Bi2O2ClBr (space group P21/m), sheet, 2 layers by PBE+D3(BJ) -> cleaving energy 0.4 J m-2
Nb₃V (space group Pmma), (100) facet, thickness t = 8.0 Å by PBE (remark: doubtful: it includes the strain energy of another functional's geometry) -> surface energy γ 2.3 J m-2
ScCo2Si2 (space group I4/mmm), (100) surface, 5.6 Å film by PBE (remark: doubtful: it includes the strain energy of another functional's geometry) -> surface energy γ 2.3 J m-2
NaLiAsPN4 (space group I-4), C substituting for N, 1 in 16 by MACE-MPA-0 (machine-learned potential) -> substitution energy 2.8 eV